DFT results

2H-WSe2 (P63/mmc), interstitial As | DFT-HSE06 (remark: a charge may not be stable; a lower state may be missing; this method missed its lab check) | highest stable charge: 2 e
Y- and Nb-codoped o-ZrO<sub>2</sub> (Pca2₁), Y at 6.25% and Nb at 6.25% of the cation sublattice, (001) film, in-plane biaxial strain -2%, a single quasi-random Zr<sub>28</sub>Y<sub>2</sub>Nb<sub>2</sub>O<sub>64</sub> configuration | r2SCAN+rVV10 | mean Bader charge of Y: 2.24 e | mean Bader charge of Zr: 2.69 e | mean Bader charge of Nb: 2.88 e | mean Bader charge of O: -1.33 e
α-quartz silicon dioxide (#154), P substitutional on O, net spin moment: 1 μB for charge 0, 0 μB for charge -1 | DD-r2SCAN (remark: such values missed their lab check) | emission width at 0 K (electron capture at charge 0): 0.63 eV | emission width at 0 K (hole capture at charge -1): 0.63 eV
the reaction CH2CH(CH2)O* → CH2CH(CH)O* + H* on Ir(111) | r2SCAN+rVV10//rev-vdW-DF2 (remark: the same calculation in rev-vdW-DF2 missed its lab check) | activation barrier from the adsorbed reactant: 0.80 eV
NH<sub>2</sub> adsorbed on the (0001) face of ruthenium with an existing adlayer of 2.5 acac/nm², 1.59 nm² cell, acac: acetylacetonate | RPBE//rev-vdW-DF2 (remark: the same calculation in rev-vdW-DF2 missed its lab check on clean surfaces; the clean surface's cell may differ in width) | change in adsorption energy from the clean surface (positive if weaker): 0.11 eV
zinc telluride (#216), Cd substitutional on Zn, zero net charge | PBEsol (partly with r2SCAN force constants) + T-matrix and Boltzmann transport (remark: the same calculation in r2SCAN missed its lab check; a lower structure may have been missed; this charge state may not be the stable one) | lattice thermal conductivity at 300 K (1e17 defects/cm³): 21.6 W/(m K) | lattice thermal conductivity at 300 K (1e18 defects/cm³): 21.5 W/(m K) | lattice thermal conductivity at 300 K (1e19 defects/cm³): 20.7 W/(m K) | lattice thermal conductivity at 300 K (1e20 defects/cm³): 16.4 W/(m K) | lattice thermal conductivity at 300 K (1e21 defects/cm³): 8.47 W/(m K)
acac loss from adsorbed CuO(acac), giving CuO* + acac*, on Cu(111), acac: acetylacetonate | harmonic transition-state theory on optB88-vdW//rev-vdW-DF2 (remark: the same calculation in rev-vdW-DF2 missed its lab check on barriers; an earlier saddle may be higher) | log10 of the forward rate constant in s⁻¹ (200 °C): 4.4 | log10 of the forward rate constant in s⁻¹ (300 °C): 6.0 | log10 of the forward rate constant in s⁻¹ (400 °C): 7.1 | log10 of the backward rate constant in s⁻¹ (300 °C, per site at unit coverages): 12.7
clean silicon (001) surface with a 2×1 reconstruction, reaction PH3(g) → PH2* + H* (dissociative adsorption; PH2 goes to the Si atom and H to the As atom) at the two atoms of one dimer (bare Si and bare As), surface cell area 2.36 nm² | r2SCAN+rVV10 (remark: not checked against measurements) | reaction energy (from the separated reactants to the product): -1.09 eV
hydroxylated (-111)-oriented monoclinic HfO<sub>2</sub> surface with 2.3 × 10¹⁴ terminal and 2.3 × 10¹⁴ bridging OH per cm², band of the bend of OH bonded to two Hf (the 2nd highest in wavenumber of 4 such; one mode per cell) at the reacting site after the step O-H* + Hf(OMe)4 → O-Hf(OMe)3* + MeOH, 1.3 nm² supercell | r2SCAN+rVV10 (remark: not checked against measurements; the product may have lower forms) | infrared intensity (per cell, field normal to the surface): 0.6 km/mol
dihafnium silicide (#140), Hf antisite on the Si site | RPBE + dilute-defect thermodynamics (remark: not checked against measurements) | effective formation energy at low temperature (stoichiometric crystal): 3.64 eV
inward diffusion of C at the Si-terminated Mo3Si(110) surface, 1.5 C atoms/nm², from its most stable site on the surface to that up to 2.15 Å deep | r2SCAN+rVV10 + harmonic transition-state theory on rescaled rev-vdW-DF2 geometries and vibrations (remark: not checked against measurements) | log10 of the rate constant in s⁻¹ (200 °C): 4.5 | log10 of the rate constant in s⁻¹ (300 °C): 6.0 | log10 of the rate constant in s⁻¹ (400 °C): 7.0
interstitial H at the coincidence interface of B20 CoSi(001) with bcc Ta(110), one solute atom per 1.15 nm², matched at 6:15 surface cells, rotated by 1°, Ta strained by 2.7% and -3.2% | DFT-PBEsol (remark: not checked against measurements; an idealized interface, with no sites tried inside the Ta; the interface was relaxed in a higher electronic state) | segregation energy from an interstitial site in bulk CoSi (negative if bound) (most stable site): -1.21 eV